Simulation summary

one boron atom introduced into the amorphous Al₆₀Ti₄₀ structure, in one cell, at the most stable site, with nearby atoms Al 2.19, Al 2.22, Al 2.25, Al 2.32, Ti 2.35, Ti 2.41, Ti 2.44, Ti 2.64 Å away, without zero-point energy
functional: r2SCAN
remark: not checked against measurements; a learned potential made the glass
solution energy at the most stable site (per atom, from α-rhombohedral B): -1.04 eV

an extra O atom in amorphous Ru50Ti50, in one cell, at the most stable site, with nearby atoms Ti 1.94, Ti 1.95, Ti 1.97, Ti 1.98 Å away, without zero-point energy
functional: RPBE on rescaled r2SCAN geometries
remark: not checked against measurements; a learned potential made the glass
solution energy at the most stable site (per atom, from triplet O2 gas): -3.88 eV

one fluorine atom introduced into the amorphous Hf₄₁Si₁₁N₄₈ structure, average over simulation cells, zero-point energy not included
functional: r2SCAN
remark: not checked against measurements; a most stable site has a host atom moved to another place, and a lower one may have been missed; a learned potential made the glass
solution energy at the most stable site (per atom, from F2 gas): -5.42 eV

one oxygen atom introduced into the amorphous W₃₉Si₂₃N₃₈ structure, single cell, most stable site, neighbours Si 1.69, Si 1.70, W 2.31 Å, no ZPE
functional: r2SCAN
remark: not checked against measurements; a most stable site has a host atom moved to another place, and a lower one may have been missed; a learned potential made the glass
solution energy at the most stable site (per atom, from triplet O2 gas): -3.59 eV